Formula & Space group & System & Theory & Remark & Result \\
\hline
tetragonal CsPr$_3$Ru$_4$Ir$_4$Si$_8$ & P4/mmm, No. 123 & - & r2SCAN meta-GGA & - & area-weighted mean surface energy from the Wulff construction 0.76 J/m^2; Wulff area fraction of the main facet family 70 %; particle flatness (Wulff model) 4.81; elongation of the equilibrium crystal shape 1; sphericity (Wulff construction) 0.64; formation energy ΔE$_f$ for a 5 nm crystallite -0.697 eV/atom \\
trigonal LiCo$_6$Ni$_4$ & P$\bar{3}$m1, No. 164 & - & r2SCAN meta-GGA & - & area-weighted mean surface energy from the Wulff construction 1.67 J/m^2; Wulff area fraction of the main facet family 46 %; particle flatness (Wulff model) 1.84; elongation of the equilibrium crystal shape 1; sphericity (Wulff construction) 0.84; formation energy ΔE$_f$ for a 5 nm crystallite 0.178 eV/atom \\
NaCaYMgCo3Si3 & P4/nmm & - & r2SCAN+rVV10 & - & area-weighted mean surface energy from the Wulff construction 0.63 J/m^2; Wulff area fraction of the main facet family 73 %; particle flatness (Wulff model) 5.26; elongation of the equilibrium crystal shape 1; sphericity (Wulff construction) 0.60; formation energy ΔE$_f$ for a 5 nm crystallite -0.370 eV/atom \\
monoclinic Rb$_3$SeS$_4$ & C2, No. 5 & - & r2SCAN+rVV10 & - & area-weighted mean surface energy from the Wulff construction 0.23 J/m^2; particle flatness (Wulff model) 1.03 \\
tetragonal Ba$_2$Cu$_3$O$_6$ & P4$_2$2$_1$2, No. 94 & - & r2SCAN meta-GGA & - & area-weighted mean surface energy from the Wulff construction 0.69 J/m^2; Wulff area fraction of the main facet family 66 %; particle flatness (Wulff model) 1 \\
orthorhombic Ta$_5$Se$_{11}$ & Cmcm, No. 63 & - & r2SCAN+rVV10 & - & area-weighted mean surface energy from the Wulff construction 0.45 J/m^2; Wulff area fraction of the main facet family 36 %; particle flatness (Wulff model) 1.01; elongation of the equilibrium crystal shape 1.6; sphericity (Wulff construction) 0.86; formation energy ΔE$_f$ for a 5 nm crystallite -0.766 eV/atom \\
orthorhombic NaCuO$_2$ & Pnnm, No. 58 & - & r2SCAN+U & - & area-weighted mean surface energy from the Wulff construction 0.74 J/m^2; Wulff area fraction of the main facet family 43 %; particle flatness (Wulff model) 1.78; elongation of the equilibrium crystal shape 2.06; sphericity (Wulff construction) 0.78; formation energy ΔE$_f$ for a 5 nm crystallite -1.036 eV/atom \\
rhombohedral Zr$_4$C$_3$H$_2$ & R$\bar{3}$m, No. 166 & - & r2SCAN meta-GGA & - & area-weighted mean surface energy from the Wulff construction 1.55 J/m^2; Wulff area fraction of the main facet family 71 %; particle flatness (Wulff model) 1.57; elongation of the equilibrium crystal shape 1; sphericity (Wulff construction) 0.82; formation energy ΔE$_f$ for a 5 nm crystallite -0.795 eV/atom \\
cubic PbWO$_4$ & P2$_1$3, No. 198 & - & r2SCAN meta-GGA & - & area-weighted mean surface energy from the Wulff construction 0.32 J/m^2; particle flatness (Wulff model) 1; elongation of the equilibrium crystal shape 1; sphericity (Wulff construction) 0.95; formation energy ΔE$_f$ for a 5 nm crystallite -2.009 eV/atom \\
cubic Bi$_4$Ti$_3$O$_{12}$ & I$\bar{4}$3d, No. 220 & - & r2SCAN meta-GGA & - & area-weighted mean surface energy from the Wulff construction 0.75 J/m^2; particle flatness (Wulff model) 1; elongation of the equilibrium crystal shape 1; formation energy ΔE$_f$ for a 5 nm crystallite -2.155 eV/atom \\
orthorhombic InSe & Pnnm, No. 58 & - & r2SCAN+rVV10 & - & area-weighted mean surface energy from the Wulff construction 0.52 J/m^2; Wulff area fraction of the main facet family 47 %; particle flatness (Wulff model) 1.18; elongation of the equilibrium crystal shape 1.39; sphericity (Wulff construction) 0.92; formation energy ΔE$_f$ for a 5 nm crystallite -0.527 eV/atom \\
Na5Nb8O16 & P-3m1 & - & r2SCAN meta-GGA & - & area-weighted mean surface energy from the Wulff construction 0.59 J/m^2; Wulff area fraction of the main facet family 65 %; particle flatness (Wulff model) 4.49; elongation of the equilibrium crystal shape 1; sphericity (Wulff construction) 0.65; formation energy ΔE$_f$ for a 5 nm crystallite -2.417 eV/atom \\
CaWO4 & Pbcn & - & r2SCAN meta-GGA & with most of the surface rearranged & area-weighted mean surface energy from the Wulff construction 0.51 J/m^2; Wulff area fraction of the main facet family 64 %; particle flatness (Wulff model) 1.16; elongation of the equilibrium crystal shape 1.03; sphericity (Wulff construction) 0.88; formation energy ΔE$_f$ for a 5 nm crystallite -2.784 eV/atom \\
orthorhombic RbSi$_5$P$_3$ & Pmmn, No. 59 & - & r2SCAN+rVV10 & - & area-weighted mean surface energy from the Wulff construction 0.68 J/m^2; Wulff area fraction of the main facet family 50 %; particle flatness (Wulff model) 2.02; elongation of the equilibrium crystal shape 1.19; sphericity (Wulff construction) 0.82; formation energy ΔE$_f$ for a 5 nm crystallite -0.142 eV/atom \\
KErTe2 & R-3m & - & r2SCAN+rVV10 & - & area-weighted mean surface energy from the Wulff construction 0.42 J/m^2; Wulff area fraction of the main facet family 83 %; particle flatness (Wulff model) 1; elongation of the equilibrium crystal shape 1; sphericity (Wulff construction) 0.84; formation energy ΔE$_f$ for a 5 nm crystallite -1.508 eV/atom \\
Ba6Ti4O13(O2) & P4/nmm & - & r2SCAN+rVV10 & - & area-weighted mean surface energy from the Wulff construction 0.81 J/m^2; Wulff area fraction of the main facet family 54 %; particle flatness (Wulff model) 2.23; elongation of the equilibrium crystal shape 1; sphericity (Wulff construction) 0.80; formation energy ΔE$_f$ for a 5 nm crystallite -3.167 eV/atom \\
tetragonal HfTaCuGe$_3$Se & P4/nmm, No. 129 & - & r2SCAN meta-GGA & - & area-weighted mean surface energy from the Wulff construction 0.53 J/m^2; Wulff area fraction of the main facet family 73 %; particle flatness (Wulff model) 5.5; elongation of the equilibrium crystal shape 1; sphericity (Wulff construction) 0.60; formation energy ΔE$_f$ for a 5 nm crystallite -0.425 eV/atom \\
hexagonal MgAl$_3$ & P6$_3$/mmc, No. 194 & - & r2SCAN meta-GGA & - & area-weighted mean surface energy from the Wulff construction 0.82 J/m^2; Wulff area fraction of the main facet family 38 %; particle flatness (Wulff model) 1; elongation of the equilibrium crystal shape 1.1; sphericity (Wulff construction) 0.94; formation energy ΔE$_f$ for a 5 nm crystallite 0.143 eV/atom \\
Ta6SnC5 & P-3m1 & - & r2SCAN meta-GGA & - & area-weighted mean surface energy from the Wulff construction 1.57 J/m^2; particle flatness (Wulff model) 1.59; elongation of the equilibrium crystal shape 1; sphericity (Wulff construction) 0.84; formation energy ΔE$_f$ for a 5 nm crystallite -0.415 eV/atom \\
monoclinic V$_{17}$S$_{32}$ & C2/m, No. 12 & - & r2SCAN meta-GGA & - & area-weighted mean surface energy from the Wulff construction 0.27 J/m^2; Wulff area fraction of the main facet family 41 %; particle flatness (Wulff model) 1.66; elongation of the equilibrium crystal shape 1.14; sphericity (Wulff construction) 0.84; formation energy ΔE$_f$ for a 5 nm crystallite -1.019 eV/atom \\
tetragonal KCa$_2$Ni$_2$Ru$_4$Si$_2$P$_4$ & I4/mmm, No. 139 & - & r2SCAN meta-GGA & - & area-weighted mean surface energy from the Wulff construction 0.82 J/m^2; Wulff area fraction of the main facet family 62 %; particle flatness (Wulff model) 3.67; elongation of the equilibrium crystal shape 1; sphericity (Wulff construction) 0.71; formation energy ΔE$_f$ for a 5 nm crystallite -0.681 eV/atom \\
orthorhombic NbPdTe$_5$ & Cmcm, No. 63 & - & r2SCAN+rVV10 & - & area-weighted mean surface energy from the Wulff construction 0.38 J/m^2; Wulff area fraction of the main facet family 54 %; particle flatness (Wulff model) 3.42; elongation of the equilibrium crystal shape 1.04; sphericity (Wulff construction) 0.73; formation energy ΔE$_f$ for a 5 nm crystallite -0.307 eV/atom \\
tetragonal KPt$_4$Ga$_3$ & P4/mmm, No. 123 & face: (0 0 1) & r2SCAN+rVV10 & with most of the surface rearranged & area-weighted mean surface energy from the Wulff construction 1.07 J/m^2; Wulff area fraction of the main facet family 35 %; particle flatness (Wulff model) 1.39; elongation of the equilibrium crystal shape 1; sphericity (Wulff construction) 0.91; formation energy ΔE$_f$ for a 5 nm crystallite -0.377 eV/atom \\
trigonal NaTi$_9$S$_{16}$ & P$\bar{3}$m1, No. 164 & - & r2SCAN meta-GGA & - & area-weighted mean surface energy from the Wulff construction 0.29 J/m^2; Wulff area fraction of the main facet family 43 %; particle flatness (Wulff model) 2.42; elongation of the equilibrium crystal shape 1; sphericity (Wulff construction) 0.77; formation energy ΔE$_f$ for a 5 nm crystallite -1.526 eV/atom \\
Sc7B2N5H2 & R3m & - & r2SCAN meta-GGA & - & area-weighted mean surface energy from the Wulff construction 1.14 J/m^2; Wulff area fraction of the main facet family 50 %; particle flatness (Wulff model) 2.41; elongation of the equilibrium crystal shape 1; sphericity (Wulff construction) 0.75; formation energy ΔE$_f$ for a 5 nm crystallite -1.533 eV/atom \\
hexagonal Pr(SeH)Se & P6$_3$/m, No. 176 & - & r2SCAN meta-GGA & - & area-weighted mean surface energy from the Wulff construction 0.23 J/m^2; Wulff area fraction of the main facet family 82 %; particle flatness (Wulff model) 1; elongation of the equilibrium crystal shape 3.54; sphericity (Wulff construction) 0.77; formation energy ΔE$_f$ for a 5 nm crystallite -1.318 eV/atom \\
trigonal CaHgSn$_2$P$_2$ & P$\bar{3}$m1, No. 164 & face: (0 0 1) & r2SCAN+rVV10 & - & area-weighted mean surface energy from the Wulff construction 0.38 J/m^2; Wulff area fraction of the main facet family 37 %; particle flatness (Wulff model) 1.67; elongation of the equilibrium crystal shape 1; formation energy ΔE$_f$ for a 5 nm crystallite -0.387 eV/atom; relative area of the {0001} form in the equilibrium morphology 37 % \\
LaTa3O9 & P21/m & - & r2SCAN meta-GGA & - & area-weighted mean surface energy from the Wulff construction 1.05 J/m^2; Wulff area fraction of the main facet family 28 %; particle flatness (Wulff model) 1.32; elongation of the equilibrium crystal shape 1.07; sphericity (Wulff construction) 0.88; formation energy ΔE$_f$ for a 5 nm crystallite -3.197 eV/atom \\
tetragonal CsNi$_{20}$Sn$_4$Te$_8$ & P4/mmm, No. 123 & - & r2SCAN+rVV10 & - & area-weighted mean surface energy from the Wulff construction 0.38 J/m^2; Wulff area fraction of the main facet family 73 %; elongation of the equilibrium crystal shape 1 \\
hexagonal Sc$_2$Nb$_2$AlC$_2$Cl & P6$_3$/mmc, No. 194 & face: (0 0 1) & r2SCAN meta-GGA & - & area-weighted mean surface energy from the Wulff construction 0.86 J/m^2; Wulff area fraction of the main facet family 67 %; particle flatness (Wulff model) 3.75; elongation of the equilibrium crystal shape 1; sphericity (Wulff construction) 0.68; formation energy ΔE$_f$ for a 5 nm crystallite -0.835 eV/atom \\
rhombohedral Y$_4$N$_2$SF$_2$ & R$\bar{3}$m, No. 166 & - & r2SCAN meta-GGA & - & area-weighted mean surface energy from the Wulff construction 0.53 J/m^2; Wulff area fraction of the main facet family 60 %; particle flatness (Wulff model) 3.39; elongation of the equilibrium crystal shape 1; sphericity (Wulff construction) 0.67; formation energy ΔE$_f$ for a 5 nm crystallite -2.563 eV/atom \\
tetragonal MgIn$_2$Te$_4$ & I$\bar{4}$, No. 82 & - & r2SCAN+rVV10 & - & area-weighted mean surface energy from the Wulff construction 0.51 J/m^2; Wulff area fraction of the main facet family 36 %; particle flatness (Wulff model) 1; elongation of the equilibrium crystal shape 1.06; sphericity (Wulff construction) 0.96; formation energy ΔE$_f$ for a 5 nm crystallite -0.467 eV/atom \\